Simulation summary

According to MS-B86bl, tetragonal GaCaN (P4/nmm, No. 129) has a formation energy per atom of -0.6 eV atom⁻¹. According to PBEsol, hexagonal Nb2Ca4O9 (P6_3/m, No. 176) has an average electron effective mass of 1.85 m_0. According to HSE06, tetragonal Ga3Co2Mn (P4/mmm, No. 123) (-3.6% biaxial strain in the (110) plane) (remark: doubtful: the cell isn't fully relaxed) has a DOS within ~0.2 eV of EF of 0.379 states/eV per atom, a DOS spin polarization near EF of -32.55 %, a largest atomic spin magnetic moment of 3.754 μ_B, an energy relative to the unstrained structure of 70.80 meV per atom and an avg. in-plane stress (+ = tension) of -12.57 GPa. At the optB88-vdW level, monoclinic Sc2Li2STe3 (C2, No. 5) (remark: doubtful) shows a hole effective mass mh* harmonically averaged over directions of 2.268 m_0. At the HSE06 level, orthorhombic RuB2 (ruthenium diboride) (Pmmn, No. 59) (+1% biaxial strain in the (100) plane, other dimensions held) shows a DOS within ~0.2 eV of EF of 0.119 states/eV per atom, an energy relative to the unstrained structure of 4.460 meV per atom and an avg. in-plane stress (+ = tension) of 7.868 GPa. At the PBEsol+DMFT level, monoclinic MnAgO2 (P2/c, No. 13) (on the lattice of NaMnO2) shows a largest persistent d-electron local moment in the paramagnet of 3.877 μ_B and a largest instantaneous d-shell magnetic moment of 3.961 μ_B. At the HSE06 level, cubic PdNiMg2 (Fm-3m, No. 225) (on the lattice of Mg2NiCu) shows a DOS spin polarization near EF of 37.80 % and a largest atomic spin magnetic moment of 0.499 μ_B. According to PBEsol+DMFT, monoclinic VZrS4 (Cm, No. 8) (on the lattice of ZrMoS4) has a largest persistent d-electron local moment in the paramagnet of 0.794 μ_B, a largest instantaneous d-shell magnetic moment of 1.870 μ_B and a mass enhancement factor of 1.741. At the HSE06 level, Fe6AlGe (P4/mmm) shows an average volume per atom of 13 Å³ per atom. At the r²SCAN+rVV10+SOC level, AgCuHgSnTe4 (I-4) shows a formation energy per atom of -0.2 eV atom⁻¹. At the PBEsol level, orthorhombic Sr2GeO4 (strontium orthogermanate) (Ama2, No. 40) (remark: without LO-TO splitting) shows a highest Γ-point phonon frequency of 723 1/cm. At the vdW-DF2 level, monoclinic Nb3Ta3As3Sb2P (C2, No. 5) (at 6 GPa) (remark: without LO-TO splitting) shows a highest Γ-point phonon frequency of 335 1/cm. At the PBEsol level, cubic PdCuP (F-43m, No. 216) shows a bulk modulus B0 of 160 GPa. At the HSE06 level, tetragonal Mo2Si (I4/mcm, No. 140) shows a formation energy per atom of -0.3 eV atom⁻¹. At the PBEsol level, monoclinic Ge2PN3 (P2_1, No. 4) (remark: doubtful: it relaxed to a cell whose proportions differ from the given one's by over 8%) shows a Debye temperature derived from elastic moduli of 497.1 K. According to LDA, AlBN2 (Pm) (-1.5% biaxial strain in the (100) plane) has a calculated minimum direct energy gap of 2.940 eV.